First-principles data

Task: estimate the transition-state theory on optB88-vdW//r2SCAN+rVV10 (no better than guessing on published processes) result for the initial uptake of bis(cyclopentadienyl)dimethylhafnium after the inhibitor (dimethylamino)trimethylsilane (100 Pa; a layer with a one-molecule gap in each cell wherever it stays) on clean Cu(111) vs. amorphous SiO2 with 4.1 OH/nm² (precursor pressure at the surface 10 Pa) (remark: r2SCAN+rVV10 missed its lab check on sticking probabilities; first steps on ideal surfaces, not a film's selectivity; one patch of a glass that a learned potential made; the limits are for a further step that takes 1 s or no time; the slab has a lower form; this approach missed its lab check on selectivity; uptake on Cu(111) may be too high; uptake on SiO2 is rough).
Answer: lower limit of log10 of the uptake rate on Cu(111) over that on SiO2 (150 °C) -4.3, lower limit of log10 of the uptake rate on Cu(111) over that on SiO2 (250 °C) -3.6, upper limit of log10 of the uptake rate on Cu(111) over that on SiO2 (150 °C) 1.4 and upper limit of log10 of the uptake rate on Cu(111) over that on SiO2 (250 °C) 1.3